Relaxed structures from a DFT study of these cases:
- an O vacancy with added F near the interface of nitrided SiO2 on the polar faces of 4H-SiC
- an O vacancy near the interface of nitrided SiO2 on the polar faces of 4H-SiC

They can include metastable forms and reference structures, such as a clean host or a free molecule. Learned potentials proposed many of the starting structures, and made any amorphous part.

A periodic cell (C83FH3N13O61Si122, net moment 1 μB), relaxed in HSE06:
283
Lattice="11.0972 0 0 -0.4268 11.089 0 -0.4669 -0.38 26.8402" pbc="T T T"
C 7.993 0.702 0.561
C 2.036 2.061 0.728
C 3.292 7.292 0.702
C 0.209 7.943 0.691
C 10.136 2.937 0.818
C 6.34 6.517 0.761
N 5.011 1.377 0.947
C 1.219 5.058 0.883
N 8.377 8.786 0.907
N 5.409 9.566 0.889
N 10.548 10.969 0.917
N 7.1 3.607 0.991
N 4.198 4.284 0.993
N 9.252 5.822 1.027
N 2.454 10.248 0.961
Si 9.735 1.132 1.326
Si 5.03 7.854 1.301
Si 1.995 8.549 1.346
Si 10.05 9.286 1.31
Si 7.107 10.007 1.273
Si 1.582 0.323 1.375
Si 6.686 1.902 1.369
Si 3.765 2.588 1.382
Si 0.771 3.331 1.442
Si 8.78 4.135 1.449
Si 2.95 5.516 1.441
Si 8.05 7.075 1.418
Si 4.143 10.757 1.383
Si 5.846 4.777 1.452
Si -0.157 6.248 1.482
C 9.687 1.133 3.227
C 4.995 7.773 3.212
C 1.994 8.496 3.24
C 10.128 9.238 3.22
C 7.131 10.029 3.198
C 1.581 0.379 3.262
C 6.713 1.856 3.256
C 3.716 2.591 3.273
C 0.75 3.333 3.306
C 8.834 4.087 3.313
C 5.859 4.828 3.315
C 2.885 5.564 3.306
C -0.118 6.287 3.33
C 7.98 7.056 3.29
C 4.144 10.733 3.265
Si 6.279 0.14 3.889
Si 3.289 0.869 3.902
Si 0.302 1.604 3.895
Si 8.41 2.351 3.9
Si 5.43 3.089 3.908
Si 2.457 3.829 3.922
Si 10.55 4.56 3.931
Si 7.559 5.328 3.931
Si 4.586 6.063 3.915
Si 1.593 6.787 3.916
Si 9.691 7.538 3.913
Si 6.701 8.298 3.869
Si 3.711 9.005 3.873
Si 0.724 9.738 3.881
Si 8.84 10.486 3.854
C 6.276 0.138 5.787
C 3.29 0.873 5.793
C 0.301 1.607 5.784
C 8.413 2.35 5.789
C 5.434 3.093 5.794
C 2.449 3.834 5.803
C 10.55 4.568 5.808
C 7.558 5.324 5.808
C 4.582 6.063 5.799
C 1.589 6.791 5.802
C 9.689 7.538 5.797
C 6.695 8.283 5.774
C 3.711 9.004 5.777
C 0.727 9.736 5.776
C 8.837 10.479 5.758
Si 1.581 0.37 6.4
Si 9.69 1.109 6.395
Si 6.708 1.859 6.418
Si 3.728 2.6 6.412
Si 0.737 3.335 6.41
Si 8.834 4.083 6.407
Si 5.853 4.823 6.422
Si 2.877 5.563 6.415
Si -0.126 6.305 6.409
Si 7.979 7.051 6.417
Si 4.995 7.784 6.418
Si 2.008 8.513 6.422
Si 10.118 9.259 6.412
Si 7.129 9.999 6.407
Si 4.141 10.729 6.413
C 1.583 0.366 8.278
C 9.688 1.104 8.273
C 6.706 1.862 8.306
C 3.733 2.605 8.289
C 0.736 3.337 8.291
C 8.827 4.089 8.277
C 5.848 4.821 8.308
C 2.877 5.563 8.292
C -0.132 6.311 8.283
C 7.98 7.047 8.307
C 4.991 7.778 8.307
C 2.004 8.513 8.317
C 10.119 9.263 8.304
C 7.126 9.996 8.3
C 4.138 10.727 8.309
Si -0.118 -0.103 8.934
Si 7.986 0.63 8.933
Si 4.995 1.367 8.935
Si 2.035 2.079 8.884
Si 10.092 2.837 8.863
Si 7.13 3.593 8.932
Si 4.144 4.329 8.945
Si 1.163 5.097 8.885
Si 9.269 5.807 8.922
Si 6.272 6.547 8.938
Si 3.285 7.28 8.95
Si 0.29 8.024 8.947
Si 8.412 8.774 8.934
Si 5.419 9.496 8.941
Si 2.427 10.236 8.95
C 2.045 2.07 10.744
C 10.082 2.836 10.711
C 1.163 5.11 10.745
C -0.113 -0.092 10.84
C 7.986 0.635 10.832
C 4.988 1.368 10.827
C 7.136 3.598 10.826
C 9.274 5.805 10.815
C 6.274 6.545 10.83
C 8.413 8.782 10.825
C 5.41 9.485 10.839
C 4.145 4.332 10.851
C 3.273 7.271 10.852
C 0.275 8.021 10.854
C 2.417 10.231 10.857
Si 0.73 3.336 11.138
Si 9.704 1.151 11.442
Si 6.697 1.874 11.435
Si 8.866 4.07 11.423
Si 7.994 7.046 11.417
Si 7.117 9.999 11.445
Si 4.133 10.727 11.45
Si 1.588 0.398 11.5
Si 3.703 2.605 11.457
Si 5.865 4.823 11.471
Si 2.841 5.543 11.484
Si -0.124 6.28 11.481
Si 4.979 7.75 11.478
Si 1.98 8.497 11.478
Si 10.115 9.285 11.472
C 0.729 3.329 12.862
C 6.663 1.877 13.307
C 8.906 4.066 13.327
C 8.005 7.055 13.276
C 7.105 10.004 13.334
C 4.129 10.713 13.334
C 9.726 1.174 13.352
C 3.685 2.621 13.367
C 5.908 4.831 13.385
C 2.819 5.504 13.421
C -0.131 6.258 13.435
C 4.956 7.715 13.391
C 1.962 8.487 13.362
C 10.106 9.321 13.381
C 1.591 0.422 13.488
Si 6.25 0.155 13.922
Si 0.358 1.844 13.893
Si 8.389 2.37 13.918
Si 2.204 3.74 13.876
Si -0.379 4.388 13.882
Si 7.67 5.335 13.909
Si 9.674 7.589 13.949
Si 6.692 8.24 13.926
Si 3.678 8.983 13.914
Si 8.792 10.565 13.943
Si 3.336 0.896 13.997
Si 5.421 3.129 13.985
Si 4.549 5.955 14.044
Si 1.563 6.737 14.077
Si 0.716 9.748 14.059
C 0.725 3.307 15.176
H 6.699 8.167 15.391
O 7.968 5.457 15.523
O 3.485 8.938 15.537
O 3.652 0.998 15.615
O 8.546 10.76 15.57
N 6.255 0.341 15.663
N 5.423 3.092 15.748
O 4.55 5.649 15.682
N 9.503 7.79 15.664
N 0.739 9.432 15.803
N 1.629 6.803 15.858
Si 5.079 1.462 16.285
H 0.713 3.283 16.264
Si 2.132 8.444 16.283
Si 8.983 6.336 16.428
Si 7.639 -0.188 16.495
Si 5.034 4.485 16.727
O 10.354 5.46 16.699
Si -0.613 8.787 16.689
F 6.979 9.455 17.087
Si 0.606 6.269 17.174
O 6.13 5.182 17.704
O 8.211 6.776 17.747
O 0.028 7.696 17.716
O 7.798 0.788 17.76
O 3.948 3.911 17.827
O 2.585 8.455 17.812
O 9.801 9.725 17.818
O 4.913 1.497 17.899
Si 6.881 6.34 18.541
O 1.155 5.668 18.6
O 0.297 0.68 18.834
Si 4.02 2.573 18.751
O 5.95 7.636 18.792
O 2.535 1.991 18.974
Si 10.028 10.498 19.215
Si 7.608 0.38 19.32
Si 2.465 8.863 19.355
O 2.077 10.431 19.389
O 6.018 10.341 19.481
Si 1.733 0.752 19.581
O 9.017 -0.224 19.776
Si 5.527 8.816 19.817
O 7.466 5.762 19.922
Si 0.687 6.382 20.022
O 3.93 8.765 20.007
O 7.444 1.76 20.132
O 10.151 6.212 20.126
O 1.421 7.846 20.076
O 4.65 2.778 20.217
O -0.369 9.839 20.56
Si 8.821 5.515 20.765
O 8.957 3.892 20.913
O 1.421 0.884 21.178
O 6.177 8.412 21.232
Si 7.932 2.714 21.356
O 1.201 5.674 21.39
Si 5.142 2.612 21.744
Si 0.213 10.695 21.833
O 6.556 3.388 21.902
O 5.46 1.08 22.183
O 8.567 6.16 22.215
O 7.62 10.395 22.162
O 8.637 1.821 22.509
Si 6.616 9.2 22.552
O 3.995 3.119 22.746
O 10.527 0.055 22.78
O 1.266 9.932 22.8
Si 8.969 0.317 23.007
Si 1.299 5.781 22.995
O 5.349 9.834 23.316
O 1.848 4.37 23.521
Si 7.74 6.611 23.505
O 2.339 6.922 23.459
O 7.361 8.166 23.499
Si 5.296 0.256 23.566
O 6.408 5.71 23.682
O -0.087 6.107 23.747
O 3.732 0.227 23.879
Si 3.194 3.663 24.027
Si 2.043 10.368 24.159
O 8.606 0.009 24.571
O 4.586 7.318 24.681
O 6.14 0.898 24.81
O 4.204 4.683 24.77
Si 5.296 5.867 24.832
O 8.65 6.51 24.814
Si 2.994 7.529 24.795
O 2.569 9.062 24.924
O 1.523 0.141 25.134
O 2.651 2.546 25.066
Si 10.14 6.041 25.109
O -0.041 2.162 25.229
O 8.29 2.362 25.366
Si 7.607 0.87 25.528
O 9.999 4.465 25.49
Si 1.438 1.66 25.69
Si 9.749 2.908 25.843
O 2.548 6.722 26.138
O -0.289 7.137 26.138
O 6.105 5.875 26.222
H 0.793 4.682 26.635

A periodic cell (C83FH3N13O61Si122, charge -1), relaxed in HSE06:
283
Lattice="11.0972 0 0 -0.4268 11.089 0 -0.4669 -0.38 26.8402" pbc="T T T"
C 7.993 0.701 0.559
C 2.037 2.061 0.725
C 3.292 7.292 0.701
C 0.209 7.943 0.689
C 10.136 2.937 0.816
C 6.339 6.517 0.76
N 5.011 1.376 0.944
C 1.219 5.058 0.88
N 8.377 8.786 0.904
N 5.409 9.565 0.887
N 10.548 10.969 0.913
N 7.099 3.607 0.988
N 4.198 4.284 0.99
N 9.251 5.822 1.023
N 2.454 10.248 0.958
Si 9.735 1.132 1.327
Si 5.03 7.854 1.304
Si 1.995 8.549 1.347
Si 10.049 9.286 1.312
Si 7.107 10.006 1.275
Si 1.582 0.323 1.375
Si 6.685 1.902 1.37
Si 3.765 2.588 1.383
Si 0.771 3.331 1.442
Si 2.95 5.516 1.442
Si 8.049 7.075 1.419
Si 4.143 10.757 1.384
Si 8.779 4.135 1.45
Si 5.846 4.777 1.453
Si -0.158 6.248 1.482
C 9.686 1.132 3.224
C 4.995 7.772 3.21
C 1.994 8.496 3.237
C 10.129 9.237 3.218
C 7.131 10.029 3.195
C 1.581 0.378 3.259
C 6.713 1.855 3.254
C 3.716 2.591 3.271
C 0.75 3.332 3.303
C 8.834 4.086 3.31
C 5.859 4.828 3.313
C 2.886 5.564 3.304
C -0.118 6.287 3.327
C 7.98 7.056 3.288
C 4.144 10.732 3.263
Si 6.279 0.14 3.892
Si 3.289 0.869 3.904
Si 0.302 1.604 3.896
Si 8.41 2.351 3.902
Si 5.43 3.089 3.911
Si 2.456 3.829 3.924
Si 10.55 4.56 3.933
Si 7.559 5.328 3.933
Si 4.586 6.062 3.917
Si 1.593 6.786 3.918
Si 9.691 7.537 3.915
Si 6.701 8.298 3.872
Si 3.711 9.005 3.876
Si 0.724 9.738 3.883
Si 8.84 10.485 3.857
C 6.277 0.137 5.784
C 3.291 0.872 5.79
C 0.301 1.606 5.78
C 8.413 2.349 5.786
C 5.434 3.092 5.792
C 2.448 3.833 5.8
C 10.55 4.568 5.805
C 7.558 5.324 5.806
C 4.582 6.062 5.797
C 1.589 6.79 5.799
C 9.689 7.537 5.794
C 6.695 8.283 5.772
C 3.711 9.003 5.775
C 0.728 9.735 5.774
C 8.837 10.479 5.756
Si 1.581 0.369 6.403
Si 9.69 1.108 6.401
Si 6.709 1.858 6.424
Si 3.729 2.6 6.416
Si 0.736 3.334 6.415
Si 8.834 4.082 6.413
Si 5.854 4.822 6.428
Si 2.877 5.562 6.42
Si -0.127 6.303 6.413
Si 7.979 7.05 6.422
Si 4.995 7.783 6.422
Si 2.008 8.512 6.426
Si 10.118 9.258 6.416
Si 7.13 9.999 6.412
Si 4.142 10.728 6.417
C 1.583 0.365 8.275
C 9.688 1.103 8.27
C 6.707 1.862 8.304
C 3.733 2.604 8.286
C 0.735 3.336 8.287
C 8.827 4.088 8.275
C 5.848 4.82 8.307
C 2.878 5.561 8.29
C -0.132 6.309 8.279
C 7.98 7.046 8.304
C 4.992 7.777 8.306
C 2.005 8.511 8.314
C 10.119 9.262 8.301
C 7.127 9.997 8.298
C 4.139 10.726 8.305
Si -0.118 -0.103 8.941
Si 7.987 0.632 8.944
Si 4.997 1.367 8.942
Si 2.035 2.078 8.888
Si 10.089 2.835 8.872
Si 7.132 3.59 8.944
Si 1.162 5.095 8.889
Si 9.269 5.805 8.93
Si 6.273 6.545 8.943
Si 8.412 8.773 8.938
Si 5.42 9.496 8.945
Si 4.145 4.326 8.95
Si 3.286 7.279 8.954
Si 0.29 8.022 8.95
Si 2.428 10.236 8.953
C 2.045 2.069 10.741
C 10.081 2.833 10.711
C 1.163 5.108 10.744
C -0.114 -0.092 10.834
C 7.987 0.636 10.832
C 4.991 1.368 10.821
C 7.138 3.596 10.826
C 9.273 5.802 10.811
C 6.275 6.544 10.83
C 0.277 8.019 10.85
C 8.413 8.781 10.823
C 5.412 9.484 10.837
C 4.146 4.33 10.85
C 3.275 7.269 10.851
C 2.418 10.229 10.854
Si 0.726 3.332 11.141
Si 7.997 7.043 11.421
Si 7.119 10.005 11.45
Si 1.583 0.397 11.501
Si 9.698 1.156 11.476
Si 6.707 1.876 11.469
Si 3.706 2.6 11.46
Si 8.866 4.059 11.456
Si 5.869 4.817 11.478
Si 2.841 5.539 11.487
Si -0.127 6.276 11.482
Si 4.982 7.749 11.481
Si 1.981 8.496 11.478
Si 10.116 9.287 11.471
Si 4.136 10.731 11.451
C 0.727 3.326 12.861
C 6.665 1.878 13.308
C 8.907 4.059 13.326
C 8.004 7.054 13.276
C 7.108 10.009 13.331
C 4.129 10.709 13.331
C 9.724 1.177 13.353
C 3.681 2.62 13.364
C 5.909 4.827 13.385
C 2.821 5.501 13.42
C -0.128 6.257 13.43
C 4.96 7.715 13.391
C 1.964 8.485 13.36
C 10.108 9.316 13.373
C 1.593 0.421 13.481
Si 6.254 0.175 13.913
Si 0.335 1.836 13.886
Si 2.197 3.733 13.877
Si -0.401 4.379 13.872
Si 7.684 5.316 13.906
Si 9.675 7.587 13.941
Si 6.699 8.247 13.926
Si 3.682 8.984 13.909
Si 8.802 10.581 13.933
Si 3.335 0.894 13.989
Si 5.434 3.112 13.976
Si 4.554 5.95 14.04
Si 0.714 9.749 14.049
Si 1.562 6.733 14.068
Si 8.393 2.374 14.206
C 0.717 3.304 15.17
H 6.702 8.18 15.393
O 7.948 5.477 15.525
O 3.485 8.932 15.534
O 3.645 0.988 15.611
O 8.569 10.696 15.571
N 6.241 0.323 15.662
N 5.392 3.09 15.745
O 4.55 5.656 15.683
N 9.51 7.783 15.66
N 0.738 9.435 15.799
N 1.626 6.802 15.854
Si 5.076 1.456 16.272
H 0.699 3.278 16.258
Si 2.128 8.445 16.271
Si 8.979 6.333 16.421
Si 7.659 -0.151 16.47
Si 5.031 4.482 16.716
O 10.348 5.458 16.706
Si -0.616 8.788 16.679
F 6.987 9.501 17.104
Si 0.6 6.271 17.163
O 6.122 5.184 17.704
O 8.217 6.777 17.75
O 0.03 7.699 17.713
O 7.809 0.811 17.755
O 3.948 3.919 17.835
O 2.582 8.462 17.805
O 9.81 9.722 17.825
O 4.904 1.493 17.893
Si 6.881 6.342 18.527
O 1.153 5.672 18.596
Si 4.022 2.574 18.74
O 0.294 0.686 18.845
O 5.954 7.641 18.786
O 2.535 1.998 18.983
Si 10.025 10.501 19.213
Si 7.611 0.387 19.299
Si 2.465 8.867 19.344
O 2.075 10.434 19.396
O 6.018 10.352 19.485
Si 1.733 0.757 19.581
O 9.015 -0.22 19.777
Si 5.529 8.825 19.802
O 7.46 5.766 19.919
Si 0.685 6.39 20.009
O 3.932 8.771 19.998
O 7.442 1.759 20.133
O 10.149 6.219 20.127
O 1.424 7.851 20.075
O 4.652 2.774 20.212
O -0.375 9.842 20.564
Si 8.816 5.519 20.754
O 8.955 3.897 20.912
O 1.423 0.887 21.183
O 6.174 8.417 21.224
Si 7.932 2.714 21.349
O 1.198 5.681 21.383
Si 5.143 2.61 21.734
Si 0.212 10.698 21.831
O 6.557 3.386 21.903
O 5.46 1.079 22.182
O 8.565 6.161 22.209
O 7.626 10.392 22.165
O 8.639 1.823 22.506
Si 6.614 9.201 22.544
O 3.998 3.117 22.742
O 10.53 0.059 22.786
O 1.264 9.933 22.801
Si 8.971 0.32 23.005
Si 1.297 5.784 22.985
O 5.351 9.835 23.314
O 1.849 4.372 23.51
Si 7.738 6.61 23.498
O 2.335 6.924 23.457
O 7.351 8.163 23.494
Si 5.297 0.257 23.563
O 6.407 5.707 23.68
O -0.088 6.105 23.744
O 3.734 0.227 23.879
Si 3.193 3.663 24.019
Si 2.044 10.369 24.157
O 8.607 0.012 24.57
O 4.585 7.316 24.672
O 6.14 0.898 24.808
O 4.202 4.684 24.764
Si 5.295 5.867 24.828
O 8.65 6.512 24.808
Si 2.992 7.529 24.792
O 2.571 9.063 24.921
O 1.524 0.143 25.132
O 2.647 2.549 25.059
Si 10.138 6.041 25.105
O -0.042 2.163 25.227
O 8.289 2.364 25.365
Si 7.607 0.871 25.528
O 9.997 4.465 25.486
Si 1.437 1.662 25.69
Si 9.748 2.909 25.843
O 2.55 6.723 26.135
O -0.29 7.138 26.134
O 6.101 5.878 26.219
H 0.793 4.682 26.632

A periodic cell (C83FH3N13O61Si122, charge -1), relaxed in HSE06:
283
Lattice="11.0972 0 0 -0.4268 11.089 0 -0.4669 -0.38 26.8402" pbc="T T T"
C 7.992 0.698 0.552
C 2.036 2.058 0.725
C 3.289 7.29 0.703
C 0.205 7.941 0.694
C 10.133 2.937 0.816
C 6.338 6.515 0.763
N 5.01 1.373 0.946
C 1.217 5.056 0.881
N 8.377 8.783 0.909
N 5.409 9.562 0.89
N 10.548 10.966 0.916
N 7.099 3.605 0.992
N 4.198 4.281 0.993
N 9.25 5.82 1.029
N 2.454 10.245 0.96
Si 9.733 1.13 1.323
Si 5.029 7.851 1.305
Si 10.049 9.284 1.316
Si 7.107 10.004 1.274
Si 1.582 0.321 1.375
Si 6.687 1.898 1.368
Si 3.764 2.585 1.383
Si 0.77 3.328 1.441
Si 2.949 5.514 1.442
Si 8.048 7.073 1.421
Si 1.994 8.546 1.35
Si 4.143 10.754 1.385
Si 8.779 4.132 1.453
Si 5.846 4.774 1.454
Si -0.159 6.245 1.485
C 9.688 1.128 3.224
C 4.996 7.769 3.213
C 1.995 8.492 3.242
C 10.13 9.233 3.223
C 7.133 10.025 3.198
C 1.583 0.374 3.261
C 6.715 1.851 3.255
C 3.717 2.587 3.273
C 0.751 3.329 3.304
C 8.835 4.082 3.314
C 5.86 4.824 3.316
C 2.886 5.561 3.306
C -0.116 6.283 3.332
C 7.981 7.052 3.292
C 4.146 10.728 3.265
Si 6.281 0.135 3.893
Si 3.291 0.865 3.905
Si 0.304 1.599 3.897
Si 8.412 2.347 3.903
Si 5.432 3.084 3.911
Si 2.458 3.825 3.925
Si 10.552 4.555 3.936
Si 7.561 5.324 3.936
Si 4.587 6.058 3.919
Si 1.594 6.782 3.922
Si 9.693 7.533 3.919
Si 6.702 8.293 3.874
Si 3.713 9 3.878
Si 0.726 9.734 3.886
Si 8.842 10.482 3.859
C 6.281 0.131 5.787
C 3.295 0.867 5.793
C 0.305 1.6 5.783
C 8.417 2.343 5.79
C 5.438 3.086 5.794
C 2.452 3.828 5.803
C 10.554 4.562 5.809
C 7.562 5.318 5.81
C 4.585 6.056 5.8
C 1.592 6.784 5.806
C 9.693 7.53 5.8
C 6.7 8.276 5.777
C 3.715 8.996 5.779
C 0.732 9.729 5.779
C 8.841 10.473 5.759
Si 1.587 0.363 6.406
Si 9.695 1.102 6.402
Si 6.712 1.852 6.425
Si 3.733 2.594 6.418
Si 0.741 3.327 6.417
Si 8.838 4.077 6.414
Si 5.857 4.816 6.43
Si 2.881 5.556 6.424
Si -0.124 6.297 6.42
Si 7.984 7.043 6.428
Si 4.999 7.777 6.426
Si 2.013 8.507 6.431
Si 10.123 9.252 6.42
Si 7.134 9.992 6.414
Si 4.146 10.721 6.42
C 1.591 0.357 8.28
C 9.697 1.096 8.274
C 6.712 1.855 8.306
C 3.738 2.597 8.289
C 0.742 3.328 8.292
C 8.833 4.081 8.279
C 5.854 4.814 8.311
C 2.884 5.555 8.296
C -0.129 6.3 8.29
C 7.988 7.035 8.314
C 4.999 7.77 8.31
C 2.012 8.504 8.322
C 10.126 9.253 8.306
C 7.134 9.986 8.3
C 4.145 10.718 8.308
Si -0.109 -0.112 8.943
Si 7.994 0.621 8.939
Si 5.001 1.357 8.941
Si 2.041 2.07 8.893
Si 10.097 2.829 8.873
Si 7.139 3.586 8.941
Si 1.17 5.088 8.895
Si 9.273 5.792 8.944
Si 6.279 6.539 8.949
Si 8.419 8.764 8.944
Si 4.151 4.319 8.954
Si 3.294 7.272 8.961
Si 0.298 8.013 8.957
Si 5.427 9.488 8.951
Si 2.437 10.229 8.962
C 2.053 2.06 10.747
C 10.089 2.826 10.715
C 1.172 5.099 10.749
C -0.099 -0.104 10.838
C 7.996 0.625 10.824
C 4.994 1.357 10.821
C 7.146 3.591 10.825
C 9.277 5.783 10.842
C 6.282 6.538 10.836
C 8.423 8.769 10.828
C 5.422 9.477 10.841
C 4.154 4.321 10.854
C 3.287 7.262 10.86
C 0.287 8.006 10.857
C 2.432 10.222 10.866
Si 0.736 3.324 11.148
Si 6.704 1.866 11.435
Si 7.999 7.037 11.439
Si 1.599 0.389 11.514
Si 9.714 1.138 11.451
Si 3.713 2.591 11.467
Si 8.869 4.039 11.47
Si 5.875 4.813 11.48
Si 2.852 5.532 11.493
Si -0.115 6.264 11.495
Si 4.995 7.746 11.495
Si 1.992 8.487 11.488
Si 10.126 9.273 11.476
Si 7.129 9.994 11.458
Si 4.152 10.72 11.472
C 0.736 3.317 12.867
C 9.74 1.157 13.326
C 6.663 1.876 13.267
C 8.007 7.046 13.298
C 7.124 10.002 13.327
C 3.695 2.61 13.37
C 8.901 4.013 13.392
C 5.914 4.825 13.385
C 2.832 5.495 13.422
C -0.123 6.237 13.44
C 4.978 7.716 13.408
C 1.976 8.475 13.368
C 10.125 9.299 13.373
C 4.155 10.702 13.354
C 1.609 0.413 13.497
Si 0.357 1.83 13.899
Si 2.215 3.725 13.881
Si -0.375 4.361 13.903
Si 7.675 5.314 13.927
Si 9.687 7.576 13.947
Si 3.694 8.98 13.924
Si 6.286 0.169 13.971
Si 3.364 0.883 14.019
Si 8.356 2.28 14.026
Si 5.437 3.115 13.982
Si 4.563 5.956 14.044
Si 6.712 8.267 13.963
Si 8.816 10.547 13.951
Si 1.572 6.723 14.077
Si 0.725 9.739 14.059
C 0.755 3.297 15.177
H 6.72 8.254 15.442
O 7.954 5.457 15.543
O 3.488 8.927 15.546
O 3.707 0.981 15.628
O 8.593 10.735 15.56
N 6.408 0.473 15.656
N 5.431 3.12 15.745
O 4.562 5.68 15.683
N 9.512 7.776 15.657
N 0.74 9.425 15.802
N 1.635 6.792 15.857
Si 8.23 1.049 16.114
Si 5.161 1.451 16.277
H 0.731 3.258 16.263
Si 2.127 8.437 16.276
Si 8.994 6.327 16.423
F 9.635 1.808 16.593
Si 5.036 4.5 16.716
O 10.362 5.449 16.694
Si -0.623 8.791 16.68
Si 0.607 6.266 17.167
O 7.691 1.014 17.676
O 6.127 5.199 17.708
O 8.237 6.778 17.749
O 0.026 7.692 17.706
O 3.939 3.945 17.816
O 2.572 8.445 17.809
O 9.787 9.701 17.82
O 4.918 1.53 17.892
Si 6.881 6.374 18.51
O 1.151 5.677 18.605
Si 4.01 2.593 18.718
O 5.972 7.704 18.674
O 0.302 0.684 18.799
O 2.527 2 18.936
Si 7.559 0.47 19.149
Si 9.987 10.543 19.172
Si 2.463 8.87 19.343
O 6.012 10.373 19.293
O 2.069 10.433 19.391
Si 1.73 0.763 19.545
O 8.964 -0.131 19.651
Si 5.536 8.877 19.705
O 7.434 5.845 19.93
Si 0.673 6.4 20.013
O 3.946 8.781 19.964
O 7.349 1.757 20.119
O 10.137 6.225 20.121
O 1.415 7.863 20.083
O 4.6 2.81 20.207
O -0.448 9.897 20.555
Si 8.797 5.522 20.734
O 8.905 3.895 20.829
O 1.421 0.91 21.146
O 6.214 8.489 21.116
Si 7.883 2.721 21.3
O 1.181 5.689 21.388
Si 5.116 2.635 21.718
Si 0.189 10.742 21.804
O 6.526 3.416 21.879
O 7.677 10.405 22.117
O 5.437 1.104 22.167
O 8.57 6.103 22.219
O 8.6 1.854 22.474
Si 6.643 9.226 22.464
O 3.981 3.136 22.742
O 10.539 0.147 22.779
O 1.235 9.958 22.775
Si 8.969 0.361 22.974
Si 1.285 5.787 22.989
O 5.38 9.852 23.248
O 7.351 8.158 23.405
Si 5.296 0.258 23.533
O 1.827 4.374 23.523
Si 7.732 6.608 23.478
O 2.339 6.915 23.456
O 6.394 5.721 23.683
O -0.095 6.121 23.752
O 3.736 0.204 23.862
Si 3.181 3.676 24.021
Si 2.025 10.373 24.132
O 8.599 0.03 24.537
O 4.576 7.335 24.69
O 6.131 0.889 24.795
O 4.186 4.703 24.767
Si 5.285 5.881 24.832
O 8.638 6.545 24.799
Si 2.98 7.534 24.792
O 2.532 9.061 24.903
O 1.521 0.154 25.119
O 2.649 2.556 25.064
Si 10.12 6.055 25.104
O -0.042 2.181 25.232
O 8.282 2.367 25.366
Si 7.6 0.871 25.509
O 9.972 4.478 25.485
Si 1.436 1.668 25.686
Si 9.739 2.917 25.841
O 2.538 6.731 26.139
O -0.302 7.141 26.141
O 6.096 5.878 26.221
H 0.788 4.683 26.632
